GGA-PBE run on Al2PAs (space group P3m1), (11-20) surface, 6.0 Å film finished: theoretical lowest direct bandgap = 1.400 eV
MACE-MPA-0 (machine-learned potential) run on (010)-oriented ScVGe2Si2 surface (space group No. 38), film thickness 3.6 Å finished: surface energy σ = 1.24 J m-2
r²SCAN run on MoSeTe (space group No. 160), freestanding sheet, 1 monolayer finished: theoretical lowest direct bandgap = 1.491 eV
r2SCAN+rVV10 run on anti-Ruddlesden-Popper Ca4P2O finished: V/N = 21.4 Å³ per atom
GGA-PBEsol run on CoNiGeSi (space group No. 11) (remark: without LO-TO splitting) finished: highest-frequency Γ mode without LO–TO splitting = 412 cm⁻¹
PET-OMat-S (machine-learned potential) run on (11-20)-oriented ordered Ga0.5Al0.5N surface (space group No. 156), film thickness 4.7 Å finished: surface energy σ = 2.02 J m-2
r²SCAN run on VCoSi, (110) slab, ~12 Å thick, indexed on the ordered crystal's axes, outermost Si replaced by Ti finished: net magnetic moment μ = 0.13 μB per atom
DFT-LDA run on ordered MoS1.5Se0.5 (space group No. 160), vanadium-on-Mo substitution (next to 6 S), 1-in-8 replacement (remark: doubtful: it includes the strain energy of another functional's geometry) finished: energy of substitution = -0.28 eV
WC run on (100)-oriented Mn2Fe2Co surface (space group No. 12), film thickness 11.5 Å finished: vacuum work function = 3.73 eV
Stillinger-Weber (force field) run on ordered Zn0.25Cd0.75S (space group No. 215) finished: V/N = 23.5 Å³ per atom
GGA-PBE run on Ti4H5 (space group No. 111), neutral H vacancy defect (VH) (site 2 of 3), 36-atom host supercell, H-rich regime finished: defect formation energy = 0.86 eV
GGA-PBEsol run on (010)-oriented YSc3InN5 surface (space group No. 44), film thickness 9.2 Å finished: electron affinity = 3.08 eV
TPSS run on Ta4N5 (space group I4/m) finished: electronic DOS in a window of about ±0.4 eV centered on the Fermi energy = 0.197 states/eV per atom
HSE run on rhombohedral chromium trichloride, freestanding sheet, N = 2 layers finished: ionization energy = 8.27 eV
r²SCAN run on CuIn5Se8 (space group No. 119), Co-on-In substitution (CoIn) (6-fold site), 1-in-10 replacement finished: lattice constant a = 7.878 Å, unit cell dimension c = 11.12 Å, ⟨d_NN⟩ (dopant site, 6-fold coordination) = 2.480 Å, ΔV/V (per-atom volumes) = -3.412 %
TPSS run on In4As3N (space group No. 221) (remark: doubtful: it includes the strain energy of another functional's geometry) finished: InN–InAs mixing energy (Fm-3m endmembers as reference) = 272.5 meV per atom
optB88-vdW run on (101)-oriented YTi2Ga4 surface (space group No. 139), film thickness 4.2 Å finished: electronic DOS in a window of about ±0.2 eV centered on the Fermi energy = 1.578 states/eV per atom
GGA-PBEsol run on Li21Al2Ga12 (space group No. 1), pair in the middle configuration finished: electronic DOS in a window of about ±0.4 eV centered on the Fermi energy = 0.181 states/eV per atom, pair interaction energy E_int (negative values indicate attraction) = -0.003 eV
r²SCAN run on NbRu2Ti (space group Fm-3m), (110) surface, 8.7 Å film (remark: doubtful: it includes the strain energy of another functional's geometry) finished: surface energy σ = 2.19 J m-2
GGA-PBE run on CaCuP (space group No. 194), Cd-on-Cu substitution (CdCu), 1-in-8 replacement finished: energy of substitution = 1.46 eV
DFT-LDA run on ScGeBiTe4 (space group No. 160), freestanding sheet, 1 monolayer (remark: doubtful) finished: ionization energy = 5.82 eV
r²SCAN run on ordered Na0.5Li0.5AlO2 (space group No. 20) finished: bulk modulus B_0 = 90 GPa
GGA-PBE run on AgTa2Sb3 (space group No. 115), Hg-on-Ag substitution (HgAg), 1-in-4 replacement finished: electronic DOS in a window of about ±0.4 eV centered on the Fermi energy = 0.450 states/eV per atom
GGA-PBEsol run on RuCo6 (space group C2/m), (100) surface, 11.7 Å film finished: electronic DOS in a window of about ±0.2 eV centered on the Fermi energy = 1.504 states/eV per atom, spin polarisation near the Fermi level = -34.91 %, largest on-site spin moment = 1.733 Bohr magnetons
r²SCAN run on ordered Sn0.75Si0.25S0.25Se1.75 (space group No. 1) finished: mass per unit volume = 4.376 g/cm3, average nearest-neighbor distance ⟨d_NN⟩ = 2.402 Å, lattice constant a = 6.068 Å, lattice parameter b = 6.570 Å, unit cell dimension c = 10.83 Å, average nearest-neighbor distance around Sn (CN = 4) = 2.529 Å
GGA-PBE run on Li2ZnSi3 (space group No. 156) finished: electronic DOS in a window of about ±0.2 eV centered on the Fermi energy = 0.200 states/eV per atom
GGA-PBEsol run on (110)-oriented LiAgTe surface (space group No. 216), film thickness 6.9 Å finished: average nearest-neighbor distance ⟨d_NN⟩ = 2.743 Å, film thickness (nucleus to nucleus) = 5.007 Å, min. internuclear distance = 2.713 Å
r2SCAN+D3(BJ) run on SbAsO4 (space group No. 11), freestanding sheet, N = 2 layers finished: cleavage energy = 0.49 J m-2
PET-OMat-S (machine-learned potential) run on AgInSn (space group Cm), (010) surface, 8.5 Å film finished: surface energy σ = 0.22 J m-2
DFT-LDA run on TiTaNbC3 (space group No. 107) finished: electronic DOS in a window of about ±0.2 eV centered on the Fermi energy = 0.336 states/eV per atom
PET-OMAD-S (machine-learned potential) run on ordered Sn0.5Ge0.5S (space group No. 8) finished: V/N = 21.5 Å³ per atom
DFT-LDA run on NaCrS2 (space group P-3m1), (11-20) surface, 7.0 Å film finished: net magnetic moment μ = 0.75 μB per atom